{"compound": "AlGaMo₆", "space_group": "#200", "method": "r²SCAN", "electronic density of states near the Fermi level (within about 0.4 eV) [states/eV per atom]": 0.409}
{"compound": "NbS₂Se₂W", "space_group": "#6", "method": "DFT-LDA", "electronic density of states near the Fermi level (within about 0.4 eV) [states/eV per atom]": 0.487}
{"compound": "Al₂Si₂Sr", "space_group": "#164", "system": "Cd incorporated on the Al sublattice (CdAl), 1 in 12", "method": "GGA-PBE", "electronic density of states near the Fermi level (within about 0.4 eV) [states/eV per atom]": 0.177}
{"compound": "C₂HgTi₂", "space_group": "#99", "method": "r²SCAN", "electronic density of states near the Fermi level (within about 0.4 eV) [states/eV per atom]": 0.280}